Calculated properties

## Mn4Fe (space group I4/m, tetragonal), at 8 GPa
HISS results
magnetic moment per atom: 0.0 Bohr magnetons per atom

## TiZrSi2 (space group Pmc21, orthorhombic)
r²SCAN+rVV10 results
volume per atom: 16 A^3/atom

## Li2Ni3Ba (space group P6/mmm, hexagonal)
HSE12s results
remark: without LO-TO splitting
highest phonon wavenumber at q = 0 (without LO–TO splitting): 415 cm-1

## TaNi2In (space group Fm-3m)
DFT-r2SCAN results
theoretical density: 11.94 g cm⁻³
average nearest-neighbor distance ⟨d_NN⟩: 2.652 Å
lattice parameter a: 6.125 Å
mean Ta-site bond distance (CN = 8): 2.652 Å

## ScInN2 (space group I41/amd)
DFT-r2SCAN results
lowest ω_opt(Γ) (< 0 if imaginary): 146.1 cm-1
mean phonon thermal conductivity κ_ph at a temperature of 300 K: 14.25 W/(m K)
in-plane (⊥ c) lattice thermal conductivity at 300 K: 14.54 W/(m K)
c-axis phonon thermal conductivity κ_ph at T = 300 K: 13.67 W/(m K)
mean κ_lat of the monoisotopic crystal at T = 300 K: 14.26 W/(m K)

## Ti2Zr2GeSi (space group P4mm, tetragonal)
LAK results
density of states within about 0.2 eV of the Fermi energy: 0.819 states/eV per atom

## La2GaAl2Ge (space group P-6m2), -0.5% biaxial strain in the (0001) plane
DFT-r2SCAN results
remark: without LO-TO splitting
highest phonon wavenumber at q = 0 (without LO–TO splitting): 355 cm-1

## LiScSTe (space group R-3m, rhombohedral)
DFT-PBEsol results
Debye temperature Θ_D from the average sound velocity: 254.2 K